First-principles data

When AuCoCs$_{2}$I$_{6}$ (space group Fmmm) is calculated with r²SCAN+U+rVV10, the shortest Co–I distance is 2.60 Å, the shortest Au–I distance is 2.66 Å and the shortest Cs–I distance is 4.08 Å.